1. β-ZrF4(100) with one added ZrF4 unit, reaction Zr(N2H4)2* + 4 F* → ZrF4(N2H4)2(g) at the added Zr atom (originally bonded to 6 F), 1.54 nm² cell: RPBE//r²SCAN+rVV10 (remark: not checked against measurements; a state may be metastable) desorption energy of the etch product 0.20 eV
2. fluorinated m-ZrO₂(1̄11) with 18.0 F/nm², reaction Zr(Me2amd)2* + 2 F* → Zr vacancy + ZrF2(Me2amd)2(g) (Me2amd = N,N'-dimethylacetamidinate) at a top Zr atom (originally bonded to 6 F; already out on the surface, 6.4 Å from its lattice site), 1.33 nm² supercell with the surface rebuilt: rev-vdW-DF2//r²SCAN+rVV10 (remark: not checked against measurements; includes a rearrangement of the surface; the last uptake includes an O atom's return to its site; the surface has many rebuilt forms, and lower ones may exist; the surface is metastable, as it has a lower form) desorption energy of the etch product 3.25 eV